Simulation summary

Pd<sub>2</sub>PtZn<sub>2</sub>O<sub>8</sub> [#12] by DFT (PBEsol) => effective mass of electrons 1.20 m_e
Sr3CoC3P3 [P63/m] by r2SCAN meta-GGA => effective mass of electrons 0.57 m_e
Li2ScSbS4 [P2/m] by TM => effective mass of electrons 0.71 m_e
YIn<sub>2</sub>GaAl<sub>3</sub>N<sub>7</sub> [#8] by r2SCAN meta-GGA => effective mass of electrons 0.24 m_e
H<sub>3</sub>CdSI<sub>3</sub> [#1], two-dimensional (2D) nanosheet, 4 layers by GAM => effective mass of electrons 0.40 m_e
Tl<sub>2</sub>TeCl<sub>2</sub>Br<sub>4</sub> [#12] by r2SCAN meta-GGA => effective mass of electrons 0.54 m_e
Ag2HgBr4 [I-42m] by r2SCAN meta-GGA => effective mass of electrons 0.31 m_e
Li<sub>12</sub>Bi<sub>3</sub>Sb [#44] by DFT (PBEsol) => effective mass of electrons 0.27 m_e